{"compound": "monoclinic HfSnSe2Te2", "space_group": "Pm", "method": "BEEF-vdW", "energy of formation [eV/atom]": -0.61}
{"compound": "La2AgIn3", "space_group": "P3m1", "system": "at 6 GPa", "method": "MS1", "density of states within about 0.2 eV of the Fermi level [states/eV per atom]": 0.236}
{"compound": "2H-vanadium(IV) selenide", "method": "rVV10", "net moment [μB/atom]": 0.31}
{"compound": "MgScCu4", "space_group": "F-43m", "method": "LAK", "density of states within about 0.2 eV of the Fermi level [states/eV per atom]": 0.480}
{"compound": "HfSn2Te6", "space_group": "R-3", "system": "at 2 GPa", "method": "optB88-vdW", "volume [Å³/atom]": 31.8}
{"compound": "Sc3Ru2Al", "space_group": "P4/mmm", "method": "hybrid DFT (HSE06)", "elastic constant C33 [GPa]": 179.2, "elastic constant C44 [GPa]": 66.97, "Poisson's ratio (Hill average)": 0.271, "longitudinal speed of sound in a polycrystal [km/s]": 6.028, "transverse speed of sound in a polycrystal [km/s]": 3.380, "elastic Debye temperature [K]": 432.6}
{"compound": "zinc-blende SiGe", "system": "biaxially strained by +2.4% in the (110) plane, cell otherwise fixed", "method": "hybrid DFT (HSE06)", "computed smallest direct gap [eV]": 1.920, "energy relative to the unstrained cell [meV/atom]": 16.18, "mean in-plane stress, positive in tension [GPa]": 4.705}
{"compound": "Co2Al2Ge", "space_group": "P-3m1", "method": "hybrid DFT (HSE06)", "density of states within about 0.2 eV of the Fermi level [states/eV per atom]": 0.434, "shear modulus (Hill average) [GPa]": 100.5, "Young's modulus (Hill average) [GPa]": 251.9, "elastic constant C11 [GPa]": 303.9, "elastic constant C12 [GPa]": 127.2, "elastic constant C13 [GPa]": 89.60}